DFT results

Within ωB97M-V//ωB97X-D3(BJ), gaseous Bi(NMe2)2 (name: bis(dimethylamido)bismuth) is found to have a change in cation energy upon geometry optimization from the neutral structure of -0.53 eV and an anion energy change on optimisation from the neutral molecule's geometry of -0.37 eV.
gaseous SiH2(tBu) (name: (tert-butyl)dihydridosilicon) was studied in ωB97M-V//ωB97X-D3(BJ), where its change in cation energy upon geometry optimization from the neutral structure equals -1.05 eV and its anion energy change on optimisation from the neutral molecule's geometry equals -0.54 eV.
Within ωB97M-V//ωB97X-D3(BJ), gaseous Zn(NEtMe) (name: (ethylmethylamido)zinc) (remark: the ion is at best metastable) is found to have a change in cation energy upon geometry optimization from the neutral structure of -0.21 eV.
gaseous Si(OH)2(OMe)2 (name: dihydroxydimethoxysilane) was studied in ωB97M-V//ωB97X-D3(BJ), where its change in cation energy upon geometry optimization from the neutral structure equals -0.80 eV.
gaseous BH2(PH3) (name: dihydrido(phosphine)boron) was studied in ωB97M-V//ωB97X-D3(BJ), where its change in cation energy upon geometry optimization from the neutral structure equals -0.27 eV.
gaseous SiH2(NHMe2) (name: (dimethylamine)dihydridosilicon) was studied in ωB97M-V//ωB97X-D3(BJ), where its change in cation energy upon geometry optimization from the neutral structure equals -0.62 eV.
Within ωB97M-V//ωB97X-D3(BJ), gaseous SeCl(SMe) (name: chloro(methanethiolato)selenium) is found to have a change in cation energy upon geometry optimization from the neutral structure of -0.44 eV and an anion energy change on optimisation from the neutral molecule's geometry of -1.31 eV.
Within ωB97M-V//ωB97X-D3(BJ), gaseous Ti(SiH3)(OMe)3 (name: trimethoxo(silyl)titanium) is found to have a cation energy change on optimisation from the neutral molecule's geometry (cation isomerises) of -2.53 eV.
Within ωB97M-V//ωB97X-D3(BJ), gaseous ZnFI (name: fluoroiodozinc) is found to have a change in cation energy upon geometry optimization from the neutral structure of -0.10 eV and an anion energy change on optimisation from the neutral molecule's geometry of -0.83 eV.
gaseous TiF2Cl (name: chlorodifluorotitanium) was studied in ωB97M-V//ωB97X-D3(BJ), where its change in cation energy upon geometry optimization from the neutral structure equals -0.36 eV.
Within ωB97M-V//ωB97X-D3(BJ), gaseous SiMe3Br (name: bromotrimethylsilane) is found to have a change in cation energy upon geometry optimization from the neutral structure of -0.36 eV.
Within ωB97M-V//ωB97X-D3(BJ), gaseous MoCl3(NCMe)2 (name: bis(acetonitrile)trichloromolybdenum) is found to have a change in cation energy upon geometry optimization from the neutral structure of -0.58 eV and an anion relaxation energy, E(relaxed) − E(at neutral geometry), for an anion in loosely bound fragments of -1.05 eV.
gaseous Zn(O2CH)2 (name: bis(formato)zinc) was studied in ωB97M-V//ωB97X-D3(BJ), where its cation energy change on optimisation from the neutral molecule's geometry (cation isomerises) equals -0.92 eV.
Within ωB97M-V//ωB97X-D3(BJ), gaseous Nb(vinyl)F4 (name: tetrafluoro(vinyl)niobium) is found to have a change in cation energy upon geometry optimization from the neutral structure of -1.23 eV and an anion energy change on optimisation from the neutral molecule's geometry of -0.60 eV.
Within ωB97M-V//ωB97X-D3(BJ), gaseous SnMe2Cl2 (name: dichlorodimethyltin) is found to have a change in cation energy upon geometry optimization from the neutral structure of -0.64 eV.
Within ωB97M-V//ωB97X-D3(BJ), gaseous SBr (name: sulfur monobromide) is found to have a change in cation energy upon geometry optimization from the neutral structure of -0.11 eV and an anion energy change on optimisation from the neutral molecule's geometry of -0.13 eV.
gaseous Si(GeH3)F3 (name: trifluoro(germyl)silane) was studied in ωB97M-V//ωB97X-D3(BJ), where its change in cation energy upon geometry optimization from the neutral structure equals -1.14 eV.
Within ωB97M-V//ωB97X-D3(BJ), gaseous BCl3(PMe3) (name: trichloro(trimethylphosphine)boron) is found to have a cation relaxation energy, E(relaxed) − E(at neutral geometry), for a cation in loosely bound fragments of -0.85 eV.
gaseous ZrF4(thf) (name: tetrafluoro(tetrahydrofuran)zirconium) was studied in ωB97M-V//ωB97X-D3(BJ), where its cation relaxation energy, E(relaxed) − E(at neutral geometry), for a cation in loosely bound fragments equals -1.02 eV.
gaseous Ti(SH)2 (name: bis(sulfanyl)titanium) was studied in ωB97M-V//ωB97X-D3(BJ), where its change in cation energy upon geometry optimization from the neutral structure equals -0.22 eV.
Within ωB97M-V//ωB97X-D3(BJ), gaseous Ti(NH2)2 (name: diamidotitanium) is found to have a change in cation energy upon geometry optimization from the neutral structure of -0.18 eV and an anion energy change on optimisation from the neutral molecule's geometry of -0.04 eV.
gaseous GeOBr2 (name: dibromooxogermanium) was studied in ωB97M-V//ωB97X-D3(BJ), where its change in cation energy upon geometry optimization from the neutral structure equals -0.49 eV and its anion energy change on optimisation from the neutral molecule's geometry equals -1.34 eV.
gaseous TiH3(SH) (name: trihydrido(sulfanyl)titanium) was studied in ωB97M-V//ωB97X-D3(BJ), where its cation energy change on optimisation from the neutral molecule's geometry (cation isomerises) equals -3.08 eV and its anion energy change on optimisation from the neutral molecule's geometry equals -0.40 eV.
gaseous Co(OAc) (name: (acetato)cobalt) was studied in ωB97M-V//ωB97X-D3(BJ), where its change in cation energy upon geometry optimization from the neutral structure equals -0.27 eV and its anion energy change on relaxation from the neutral geometry (with rearrangement) equals -0.22 eV.